Task: estimate the r²SCAN result for tetragonal Pd9Sc2Ta (No. 123).
Answer: unscreened plasma energy of free electrons 3.32 eV, lowest plasmon 9.21 eV, sunlight absorbed by an opaque piece 44 %, daylight through a 10 nm film 10 %, width of hyperbolic range 0.00 eV and mean interband ε2 from 800 to 2500 nm 11

Q: What does r2SCAN+rVV10 give for monoclinic AlSe2Te3Y6 (No. 12)?
A: The unscreened plasma energy of free electrons is 3.24 eV, the least unscreened plasma energy over polarisations is 2.29 eV, the lowest plasmon is 15.64 eV, the sunlight absorbed by an opaque piece is 55 %, the daylight through a 10 nm film is 52 % and the width of hyperbolic range is 0.00 eV.

Q: What does r2SCAN+rVV10 give for monoclinic CaLa5S6 (No. 12)?
A: The unscreened plasma energy of free electrons is 4.02 eV, the least unscreened plasma energy over polarisations is 3.84 eV, the lowest plasmon is 2.17 eV, the width of clear window above plasmon is 0.00 eV, the plasmonic quality −ε1/ε2 at 633 nm is 1.1 and the sunlight absorbed by an opaque piece is 41 %.

Task: estimate the r²SCAN result for monoclinic Au4BaGe2 (No. 12).
Answer: unscreened plasma energy of free electrons 3.85 eV, least unscreened plasma energy over polarisations 2.96 eV, lowest plasmon 11.16 eV, sunlight absorbed by an opaque piece 44 %, daylight through a 10 nm film 24 % and width of hyperbolic range 0.00 eV